Calculated properties

| Compound | Theory | Remark | Result |
|---|---|---|---|
| Ni3P(100) on top of TiO2(100) [P42/mnm], coincidence cell 2 | r2SCAN+rVV10 | this method failed a lab check: work of separation | W_sep 1.12 J/m² |
| MnAs(10-10) on top of Sm2O2S(01-11) | r2SCAN+rVV10 | - | shortest nearest-neighbour distance across the interface 2.04 Å; dipole-induced potential shift at the interface 1.15 eV |